{"formula": "SrSi2-type barium disilicide", "xc": "DFT-PBEsol", "softest optical mode frequency at q = 0 (negative if unstable) [cm-1]": 56.11}
{"formula": "WPbF₆", "sg": "#87", "xc": "DFT-PBEsol", "softest optical mode frequency at q = 0 (negative if unstable) [cm-1]": -29.55}